First-principles data

r²SCAN on r²SCAN+rVV10 geometries predicts that one He atom in amorphous phase of WO3 (at the migration bottleneck of one glass model, centred 3.65 Å from the nearest atom before gas insertion, tightest contact 3.64 Å from guest He to host O) (remark: not checked against measurements; a learned potential made the glass; its cells are open ones, with large voids; the top is approximate, as no saddle converged) has an overall permeation barrier along the optimal minimum-energy path (MEP) through the glass, referenced to the isolated gas species of 0.00 eV.